perovskite SrTiO3 with 1 La for Sr and 1 Al for Ti in 4 formula units, lowest arrangement found, (001) film clamped to the lattice of LaNiO3, space group P2, pseudocubic axes a ≤ b, single domain at 0 K and fixed strain by DFT-LDA (remark: the same calculation in r2SCAN+rVV10 missed its lab check; for one orientation of the dopants; omits the quantum motion that keeps real SrTiO3 non-polar) -> permittivity between fields of ±1 MV/cm (normal to the film) 63.4, polarization induced by 1 MV/cm (normal to the film, in the stiffer sense) 5.48 μC/cm², energy density stored at 1 MV/cm (normal to the film, in the stiffer sense) 2.69 J/cm³
bare (-111) surface of monoclinic HfO2, N atom (in C2H6N; bonded to 2 C, and to Hf of the surface) of the adsorbed product of the step HfCp(NMe2)3 → Hf(C5H5)(NMe2)2* + NMe2*, surface concentration Γ = 0.76 nm⁻² by r2SCAN ΔSCF on r2SCAN+rVV10 geometries (remark: not checked against measurements; the product may have lower forms) -> core-level N 1s binding-energy shift (relative to N bonded to 2 C and Hf in gaseous HfCp(NMe2)3) -0.85 eV, initial-state part of the N 1s shift (relative to N bonded to 2 C and Hf in gaseous HfCp(NMe2)3) 0.17 eV, final-state (screening) part of the N 1s shift (relative to N bonded to 2 C and Hf in gaseous HfCp(NMe2)3) -1.02 eV
CH2CO + O → CHCO + OH reaction with all species adsorbed on Ir(111) by r2SCAN+rVV10//rev-vdW-DF2 (remark: not checked against measurements) -> reaction energy (each species adsorbed separately) 0.12 eV
methylated amorphous SiO2 with 2.8 Si-CH3/nm² and 1.4 OH/nm² (model of SiOCH), Si3H8 adsorbed, lateral cell area: 1.45 nm² by r2SCAN+rVV10 (remark: not checked against measurements; one patch of a glass that a learned potential made; the slab may have a lower form) -> molecular adsorption energy (negative if bound) -0.48 eV
gas-phase reaction BHBr2 → BBr + HBr by r2SCAN+rVV10//PBE0-D3(BJ) (remark: not checked against measurements) -> reaction enthalpy at 298 K 362.3 kJ/mol
c-[C(C(C)(CH3))CHCHC(CH2)CHCH]* + O* → c-[C(C(C)(CH3))CHCHC(CH)CHCH]* + OH* on Ru(10-11) by r2SCAN+rVV10//rev-vdW-DF2 (remark: not checked against measurements) -> reaction energy (each species adsorbed separately) 0.43 eV
fcc gold by RPBE (remark: not checked against measurements) -> electron-phonon coupling constant λ 0.218, transport electron-phonon coupling constant λ_tr 0.214, logarithmic average phonon energy ω_log 8.09 meV; vs experimental value: electron–phonon coupling constant = 0.13 (femtosecond pump-probe reflectivity)
the gas-phase dissociative ionization e⁻ + SiEtF2 → SiEtF⁺ + F + 2 e⁻ by PBE0-D3(BJ)//ωB97X-D3(BJ) (remark: not checked against measurements) -> thermochemical threshold energy at 0 K 13.58 eV
InGaZnO4 quenched into the amorphous state at 270 K ps⁻¹, O atom (bonded to 3 In and 1 Zn; 3.01 Å from the defect) at an O vacancy holding two H (charge +2; as one H on metal and a hydroxyl; the missing O was bonded to 2 In, 1 Ga and 1 Zn; nearest metals Ga at 1.7 Å, Zn at 2.2 Å, In at 2.3 Å, In at 2.3 Å and In at 3.7 Å) by r2SCAN meta-GGA (remark: not checked against measurements; a learned potential made the glass; without the cell's charged background, about 0.2 eV higher per unit of positive charge; with the core hole its sign may differ) -> initial-state O 1s binding-energy shift (relative to its element's mean in the defect-free film) -0.04 eV, initial-state O 1s binding-energy shift (relative to the same atom without the defect) 0.34 eV
tetragonal (P42/nmc) ZrO2 with Sc on 6.25% of the cation sites and compensating vacancies on 1.56% of the O sites, clamped to the polar phase's (001) plane at -2% biaxial strain, in its own lowest orientation, one quasi-random Zr30Sc2O63 cell by r2SCAN+rVV10 -> volume per cation site 32.68 Å³, mean in-plane stress (positive if tensile) -7.0 GPa
palladium monosilicide (Pnma), 0.2 at% Pd above stoichiometry by RPBE + transition-state theory with r2SCAN vibrations (remark: the same calculation in r2SCAN missed its lab check on diffusion in compounds; a lower path may exist) -> Arrhenius activation energy at 300 °C of the net-transport (not tracer) diffusivity of Pd (along b) 0.79 eV, log10 of the net-transport (not tracer) diffusivity of Pd in cm²/s at 100 °C (along b) -17.5, log10 of the net-transport (not tracer) diffusivity of Pd in cm²/s at 300 °C (along b) -13.8, log10 of the net-transport (not tracer) diffusivity of Pd in cm²/s at 400 °C (along b) -12.8
(Zn, Zr) co-doped layered hexagonal GaN with 4.17% Zn and 4.17% Zr on the cation sites, layers held flat, zero stress, one Ga44Zn2Zr2N48 special quasirandom structure (SQS) by DFT (PBEsol) (remark: the same calculation in HSE06 missed its lab check) -> calculated band gap (counting any defect levels) 1.36 eV
Al–CH3 bond cleavage in adsorbed Al(CH3), giving Al* + CH3*, on Al/Ir-terminated IrAl(110) by harmonic transition-state theory on RPBE//rev-vdW-DF2 (remark: the barrier may be too low, as DFT didn't follow the whole path) -> log10 of the forward rate constant in s⁻¹ (200 °C) -8.1, log10 of the forward rate constant in s⁻¹ (300 °C) -4.6, log10 of the forward rate constant in s⁻¹ (400 °C) -2.1, log10 of the backward rate constant in s⁻¹ (300 °C, per site at unit coverages) 5.8
gas-phase reaction Al(nBu)Cl2 → AlHCl2 + C4H8, C4H8: 1-butene by transition-state theory on ωB97M-V//PBE0-D3(BJ) (remark: not checked against measurements) -> log10 of the high-pressure rate constant in s⁻¹ (200 °C) -2.6, log10 of the high-pressure rate constant in s⁻¹ (300 °C) 0.1, log10 of the high-pressure rate constant in s⁻¹ (400 °C) 2.1
a-In–Ga–Zn–O with cation ratio In:Ga:Zn = 4:2:3, In atom (bonded to 5 O and 1 H; to 6 O without the defect; 2.02 Å from the defect) at an O vacancy holding one H (charge -1; as H on metal; the missing O was bonded to 2 In and 2 Zn; nearest metals In at 2.1 Å, Zn at 2.2 Å, Zn at 2.3 Å, In at 2.4 Å and In at 2.8 Å) by r2SCAN meta-GGA (remark: such values missed their lab check, which had only other elements; a learned potential made the glass; it may ionize in a larger cell; metals trap two of the electrons, and in HSE06 such forms are almost never as stable as charge +1) -> quadrupole coupling C_Q of ¹¹⁵In 173 MHz, field-gradient asymmetry η 0.69
rhodium aluminide (Pm-3m), freestanding 1.05-nm-thick (110)-oriented thin film, slab of 5 atomic layers, ordered O adlayer (8 atoms/nm²) on the top surface, 300 K, transport along [1-10] by r2SCAN meta-GGA (remark: not checked against measurements) -> ballistic conductance per width 4.15 G₀/nm, ballistic conductance per cross-sectional area 0.306 ×10¹⁵ S/m², ratio to the bulk's ballistic conductance per area 0.743, ratio to the bulk's conductivity (at the same constant relaxation time) 0.441, ratio to the clean film's ballistic conductance (along the same crystal direction) 0.790
amorphous GaZnO_x (Ga/Zn = 1/1), O atom (bonded to 2 Ga; 2.79 Å from the defect) at an O vacancy (charge 0; the missing O was bonded to 1 Ga and 3 Zn; nearest metals Zn at 1.5 Å, Ga at 1.7 Å, Zn at 1.8 Å, Zn at 2.5 Å and Ga at 3.3 Å) by LAK on r2SCAN geometries (remark: such values missed their lab check; a learned potential made the glass) -> quadrupole coupling C_Q of ¹⁷O -4.40 MHz
Ru on Ti's site in amorphous TiN, mean over sites by PBEsol on r2SCAN geometries (remark: not checked against measurements; a learned potential made the glass) -> substitution energy (against bulk Ru and bulk Ti) 2.99 eV
a-In–Ga–Zn–O with cation ratio In:Ga:Zn = 1:1:2, In atom (bonded to 6 O; 3.76 Å from the defect) at interstitial H (charge -1; as H on metal; nearest metals In at 1.8 Å, In at 1.9 Å, Zn at 2.2 Å, Zn at 2.9 Å and Zn at 3.2 Å) by HSE06 on r2SCAN geometries (remark: such values missed their lab check, which had only other elements; a learned potential made the glass; usually not the lowest form at this charge; includes a lasting rearrangement of the glass) -> quadrupole coupling C_Q of ¹¹⁵In 168 MHz
the gas-phase silylation MoO2(acac)2 + Si2H6 → MoO2(SiH3)(acac) + SiH3OC(CH3)(CHC(CH3)(O)), acac: acetylacetonate by r2SCAN-D4//ωB97X-D3(BJ) (remark: not checked against measurements; part of the path wasn't followed, so the barrier may be higher) -> activation enthalpy at 298 K (from separated reactants, singlet path) 172.9 kJ/mol
β-Si3N4(0001) with 6.0 × 10¹⁴ F/cm² and 6.0 × 10¹⁴ NH/cm², etch step (*N)2(*NH)SiF + HCl(g) → (*N)2SiClF···*NH2 (HCl adding across the Si-N back bond (to *NH)), periodic slab with a lateral area of 1.50 nm² by r2SCAN+rVV10 -> change in the cell's outward dipole (at the transition state, from the surface before the step) -0.80 e Å, change in the cell's outward dipole (with the products adsorbed, from the surface before the step) -0.33 e Å
pristine Mo(110) compared with an amorphous Si3N4 surface carrying 4.3 NH2 and 4.3 NH groups per nm², initial uptake of MoCl5 after the inhibitor 2,2,6,6-tetramethyl-3,5-heptanedione (enol) (100 Pa; a layer with a one-molecule gap in each cell wherever it stays), at 10 Pa precursor by transition-state theory on rev-vdW-DF2//r2SCAN+rVV10 (no better than guessing on published processes) (remark: this method missed its lab check on sticking probabilities; first steps on ideal surfaces, not a film's selectivity; one patch of a glass that a learned potential made; the limits are for a further step that takes 1 s or no time; the slab has a lower form; this approach missed its lab check on selectivity; uptake on Mo(110) may be too high; uptake on Si3N4 may be too high) -> lower limit of log10 of the uptake rate on Mo(110) over that on Si3N4 (550 °C) 0.4, upper limit of log10 of the uptake rate on Mo(110) over that on Si3N4 (550 °C) 1.4
gaseous Cr(OH), name: hydroxochromium by ωB97X-D3(BJ) -> zero-point energy 0.319 eV
hydrogen-passivated silicon (111) surface outside the reaction site, reaction SiH2Cl2(g) → SiH2Cl* + Cl* (dissociative adsorption) at two neighbouring top atoms (bare Si and bare Si), 1.15 nm² slab cell by r2SCAN+rVV10 -> Si-Si distance at the transition state (a bond that the reaction forms) 3.12 Å, Cl-Si distance at the transition state (a bond that the reaction forms) 2.40 Å, Si-Cl distance at the transition state (a bond that the reaction breaks) 2.18 Å, lower bound on the transition state's imaginary frequency 59 cm-1
amorphous In-Ga-Zn oxide (In:Ga:Zn = 3:1:2), Ga atom (bonded to 5 O at 1.85 to 2.06 Å), defect-free, quenched sample 7 by r2SCAN meta-GGA (remark: such values missed their lab check; a learned potential made the glass) -> quadrupole coupling C_Q of ⁷¹Ga -11.1 MHz, field-gradient asymmetry η 0.21
La + Pt system (two neutral atoms in free space), lowest potential curve found, separated-atom asymptote set to zero by scalar-relativistic Hartree-Fock (remark: not checked against measurements) -> interaction energy (0.4 Å apart) 9175.7 eV, interaction energy (0.45 Å apart) 6413.7 eV, interaction energy (0.5 Å apart) 4635.2 eV, interaction energy (0.6 Å apart) 2569.2 eV, interaction energy (0.7 Å apart) 1478.3 eV, interaction energy (0.8 Å apart) 889.9 eV
HCHO* ⟶ HCO* + H* at the Ni-terminated (100) facet of δ-phase Ni2Si (lattice constants b < a < c) by r2SCAN+rVV10//rev-vdW-DF2 (remark: not checked against measurements) -> reaction energy (each species adsorbed separately) -0.14 eV
breaking of the Ge-O bond in a cluster model of GeO2, Ge(OH)3-OGeH3, on reaction with HF in the aqueous phase, extra explicit waters: 3, etchant: 1 M, mechanism: associative by r2SCAN-D4/SMD//B3LYP-D4 (remark: this method missed its lab check; the change with temperature is unreliable) -> log10 of the Eyring rate per bond in s⁻¹ (80 °C, 1 mol/L of etchant) 6.2
gas-phase formation of SiHI2CH2CH3 and ZnH(C2H5) from SiH2I2 and Zn(C2H5)2 via ligand exchange by ωB97X-D3(BJ) -> Si-H distance (reacting bond in the first reactant) 1.48 Å, Si-H Mayer bond order (reacting bond in the first reactant) 0.94, Hirshfeld charge on the Si in the first reactant 0.24 e, Zn-C distance (reacting bond in the second reactant) 1.96 Å, Zn-C Mayer bond order (reacting bond in the second reactant) 0.97, Hirshfeld charge on the Zn in the second reactant 0.48 e
wurtzite GaN doped with 16.7% B on the cation sites, (0001) film, in-plane biaxial strain +1%, a single quasi-random Ga40B8N48 configuration by r2SCAN meta-GGA (remark: not checked against measurements; linear only in small strains) -> longitudinal sound speed along c at open circuit 7.97 km/s
otherwise bare Si(001)-(2×1), reaction Cl* + H* → HCl(g) (recombinative desorption) at the two atoms of one dimer (Ge-Cl and Ge-H), 2.36 nm² slab cell by RPBE//r2SCAN+rVV10 (remark: r2SCAN+rVV10 missed its lab check on barriers) -> activation barrier 1.45 eV, reverse barrier (from the adsorbed products) 0.12 eV, overall barrier (largest rise from any state to a later one, desorption included) 1.45 eV
gaseous SiMe3Br, name: bromotrimethylsilane by ωB97M-V without VV10//ωB97X-D3(BJ) -> dipole moment 2.38 D